Q: What does HSE06 ΔSCF on r2SCAN+rVV10 geometries give for a Hf atom (in C6H18HfN3OZn; bonded to O and 3 N) of the adsorbed product of the step Zn-O-H* + Hf(NMe2)4 → Zn-O-Hf(NMe2)3* + HNMe2 (earlier: ZnMe2 binds at O-H and loses Me as CH4, then H2O replaces the grafted group's Me with OH, releasing CH4) on α-cristobalite SiO2(101) with 4.9 single silanols per nm² (coverage 0.61 per nm²) (remark: not checked against measurements; the product may have lower forms; less sure for a transition metal in a compound)?
A: The core-level Hf 4f7/2 binding-energy shift (relative to Hf bonded to 4 N in gaseous Hf(NMe2)4) is 0.87 eV.

Q: What does HSE06 ΔSCF on r2SCAN+rVV10 geometries give for a surface Hf atom (bonded to 6 O, and to F of the adsorbate; 1.6 Å below the adsorbate-free surface's top heavy atom) beside reacted CF2 (split into CHF (with H from the slab, on O) and F (on Hf)) on HfO2(-111) (monoclinic, hydroxylated, 2.3 terminal OH nm⁻² + 2.3 bridging OH nm⁻²) (areal coverage of 0.76 per square nanometer) (remark: its lab check passed, but had no case like this; other products may be lower; less sure for a transition metal in a compound)?
A: The core-level Hf 4f7/2 binding-energy shift (relative to the substrate's own line) is 0.23 eV.